First-principles data

1. trigonal InAl₅AsSb₅ (P3m1), +1.5% (112̄0) biaxial strain: hybrid DFT (HSE06) (remark: without LO-TO splitting) top zone-centre optical mode 352 cm⁻¹
2. monoclinic YIn₂AlN₄ (Pm): hybrid DFT (HSE06) theoretical E_gap 1.87 eV
3. tetragonal Na₂TlPO₄ (I4̄2m): RPA@r²SCAN ΔHf -2.13 eV per atom
4. tetragonal MgY₂Ag (P4mm): DFT (PBEsol) mean atomic volume 24.6 Å³/atom
5. cubic Rb₃OI (Pm3̄m): DFT (PBEsol) ΔHf -1.28 eV per atom
6. hexagonal TiNb₂AlC₂ (P6₃/mmc): optPBE-vdW electronic DOS in a window of about ±0.4 eV centered on the Fermi energy 0.321 states/eV per atom
7. cubic MgYScIn (F4̄3m): SG4 electronic DOS in a window of about ±0.2 eV centered on the Fermi energy 0.773 states/eV per atom, average Fermi velocity 2.649 10⁵ m/s, arithmetic mean of the Voigt and Reuss shear moduli 32.32 GPa, E_VRH 82.26 GPa, C11 75.44 GPa, C12 52.70 GPa
8. Al2B (R-3m): hybrid DFT (HSE06) electronic DOS in a window of about ±0.2 eV centered on the Fermi energy 0.239 states/eV per atom
9. tetragonal Sr₂ZnO₂ClBr (I4mm): DD-PBE0 theoretical E_gap 4.23 eV
10. B2 cobalt aluminide: hybrid DFT (HSE06) mean atomic volume 11.1 Å³/atom
11. orthorhombic ZrSn₃O₈ (Pmmm): PET-OMAD-S (machine-learned potential) lowest optical phonon frequency at Γ (imaginary shown as negative) 43.80 cm⁻¹
12. orthorhombic Mg₃ZnO₄ (Cmmm), +2.4% (001) biaxial strain: SCAN0 theoretical E_gap 6.09 eV